| crystal | system | functional | remark | IR band intensity per simulation cell (electric field along the surface normal) [km/mol] |
|---|---|---|---|---|
| amorphous SiO2 surface with 4.1 OH groups per nm² | band of the Si-O stretch of OH bonded to Si (mixed with the motion of the slab's own bonds; the lower in wavenumber of 2 such; 4 modes per cell) at the reacting site before the step O-H* + SiMe2(NMe2)2 → O-SiMe(NMe2)2* + CH4, 1.5 nm² cell | r2SCAN+rVV10 | not checked against measurements; one small patch, and a learned potential made the glass | 270 |